Calculations on the reaction O-H* + LaCp3 → O-La(C5H5)2* + CpH (LaCp3 = tris(cyclopentadienyl)lanthanum) at a full inhibitor layer of (dimethylamino)trimethylsilane (bound by SiMe3(NMe2) + H* → SiC3H9* + C2H7N; 2.5 per nm²), less one molecule per cell, on amorphous HfO₂ surface with an OH density of 6.7 nm⁻² (1.19 nm² cell, gas at 10 Pa) with transition-state theory on HSE06-D3(BJ)//r²SCAN+rVV10 (remark: not checked against measurements; one patch of a glass that a learned potential made; with estimated vibrations) yield an Arrhenius activation energy for reaction from the adsorbed state (250 °C) of 1.19 eV, a log10 k_fwd (k_fwd in s⁻¹, adsorbed reactant) at 250 °C of 1.6, a lg(k_rev/s⁻¹), T = 250 °C of 7.1 and a log10 of the reaction probability at 250 °C of -3.5. Calculations on the reaction O-H* + TiBr4 → O-TiBr3* + HBr at a full inhibitor layer of (dimethylamino)trimethylsilane (bound by SiMe3(NMe2) + H* → SiC3H9* + C2H7N; 2.8 per nm²) on amorphous SiO2 with 4.1 OH per nm² (1.45 nm² cell) with HSE06-D3(BJ)//r²SCAN+rVV10 (remark: not checked against measurements; one patch of a glass that a learned potential made; the slab has a lower form) yield a transition-state energy relative to the separated reactants of 1.53 eV, an ETS − EIS, with the adsorbed state as initial state (IS) of 2.21 eV, a shift of the transition-state energy by the inhibitor, inhibited less uninhibited surface, each at its best site of 1.87 eV, an energy change of reaction from isolated reactants to adsorbed products of 0.47 eV and a net reaction energy with reactants and products at infinite separation of 0.79 eV. With r²SCAN+rVV10, we obtain for the reaction ZnEt2 → ZnEt* + Et* (ZnEt2 = diethylzinc) at a full inhibitor layer of aniline (bound by aniline → C6H6N* + ½ H2; 4.5 per nm²), less one molecule per cell, on pristine (100) surface of TiN (1.78 nm² cell) a length of the reacting Zn–C bond in the transition-state structure of 2.16 Å, a length of the reacting Zn–N bond in the transition-state structure of 3.61 Å and a length of the reacting C–Ti bond in the transition-state structure of 2.44 Å. Calculations on Si(NCO)4 adsorbed on a full inhibitor layer of (dimethylamino)trimethylsilane (bound by SiMe3(NMe2) → SiC5H14N* + ½ H2; 1.9 per nm²), less one molecule per cell, on pristine Ru(0001) (1.57 nm² cell, gas at 10 Pa) with transition-state theory on optB88-vdW//r²SCAN+rVV10 (remark: not checked against measurements; with estimated vibrations) yield a log10(equilibrium coverage) of the molecularly adsorbed species at 250 °C, as a fraction of sites and with reactions neglected of 0.0.